First-principles data

| Formula | Symmetry | Case | Theory | Remark | Total energy with respect to the Cm configuration with 67% unlike-atom pairs [meV/atom] |
|---|---|---|---|---|---|
| NbAg2CuS3Te | Cc, No. 9 | - | ωB97X | doubtful: it includes the strain energy of another functional's geometry | 11.84 |
| GaAgMg2Te3Se | P1, No. 1 | - | GGA-PBEsol | - | 5.691 |
| HgAg2SiSeTe3 | Cm, No. 8 | Cm ordered phase, 50% dissimilar pairs | LDA | doubtful: it includes the strain energy of another functional's geometry | 67.45 |
| MgAg2SiTeSe3 | P1 | - | r²SCAN | - | -19.48 |
| Zn3Cd2SeSTe3 | Cm, No. 8 | - | vdW-DF-C09 | doubtful: it includes the strain energy of another functional's geometry | -7.389 |